DFT results

At the r²SCAN+rVV10 level, the reaction O-GaMe2* + AcOH → O-GaMe(OAc)* + CH4 (co-reactant's ligand exchange; following O-H* + GaMe3 → O-GaMe2* + CH4; the grafted Ga is bonded to one O and one OH of the surface) on α-cristobalite SiO2(101) slab with 4.9 single Si–OH groups per square nanometer of surface (1.63 nm² cell) (remark: not checked against measurements; includes a rearrangement of the surface) shows an adsorption energy prior to reaction (negative values indicate binding) of -1.03 eV.